Simulation summary

formula & space group & case & theory & remark & result \\
\hline
tetragonal CrCoPt$_2$ & I4/mmm & - & optPBE-vdW & not the ground state & DOS within ~0.2 eV of E$_F$ 1.070 states/eV per atom; Fermi velocity averaged over the Fermi surface 2.596 10⁵ m/s; spin polarization near E$_F$ 29.06 %; largest atomic spin magnetic moment 1.825 Bohr magnetons \\
CoNi$_2$Al$_2$ & - & (10$\bar{1}$1) surface slab, about 9 Å thick (on the ordered crystal's own axes), with In for the outermost Al & HSE12s & - & DOS within ~0.2 eV of E$_F$ 0.297 states/eV per atom \\
orthorhombic AgCu$_2$AuSn$_2$(0 1 0) & Cmcm & 12.6 Å film & DFT-PBEsol & - & DOS within ~0.2 eV of E$_F$ 0.345 states/eV per atom \\
cubic HfPtCuIn(1 1 0) & F$\bar{4}$3m & 4.6 Å film & DFT-r2SCAN & - & DOS within ~0.2 eV of E$_F$ 0.613 states/eV per atom \\
Nb4InC2Bi & P-6m2 & - & DFT-r2SCAN & - & DOS within ~0.2 eV of E$_F$ 0.444 states/eV per atom \\
tetragonal TiCo$_4$Ge$_6$(1 0 0) & I$\bar{4}$2m & 9.1 Å film & r2SCAN+rVV10 & - & DOS within ~0.2 eV of E$_F$ 0.410 states/eV per atom; spin polarization near E$_F$ 8.43 %; largest atomic spin magnetic moment 1.684 Bohr magnetons \\
LaRhPdSbAs & - & (100) surface slab, about 9 Å thick (on the ordered crystal's own axes), with Ni for the outermost Rh & DFT-r2SCAN & - & DOS within ~0.2 eV of E$_F$ 0.521 states/eV per atom \\
trigonal Li$_2$UN$_2$(11$\bar{2}$0) & P$\bar{3}$m1 & 6.9 Å film & DFT-r2SCAN & - & DOS within ~0.2 eV of E$_F$ 0.331 states/eV per atom; spin polarization near E$_F$ 100 %; largest atomic spin magnetic moment 1.565 Bohr magnetons \\
trigonal Pd$_2$Te$_3$(10$\bar{1}$0) & P$\bar{3}$m1 & 7.1 Å film & DFT-HSE06 & - & DOS within ~0.2 eV of E$_F$ 0.265 states/eV per atom \\
Zr$_3$Fe$_2$Cu & - & (110) surface slab, about 9 Å thick, with Au for the outermost Cu & DFT-PBEsol & - & DOS within ~0.2 eV of E$_F$ 0.832 states/eV per atom \\
trigonal IrRhPd(10$\bar{1}$1) & P$\bar{3}$m1 & 9.2 Å film & DFT-HSE06 & - & DOS within ~0.2 eV of E$_F$ 0.911 states/eV per atom \\
Mg3Y4Ru2 & P2/m & (110) surface, 6.8 Å film & DFT-HSE06 & - & DOS within ~0.2 eV of E$_F$ 0.570 states/eV per atom \\